| compound | space group | functional | remark | excess enthalpy over a mechanical mixture of P6322 SiO2 and P6322 SnO2 [meV per atom] |
|---|---|---|---|---|
| Sn3SiO8 | P3, no. 143 | DFT (r2SCAN) | doubtful: the cell and its end members may not have kept one structure | 11.28 |
| SnSiO4 | P6_3, no. 173 | DFT-PBEsol | doubtful: the cell and its end members may not have kept one structure | 5.743 |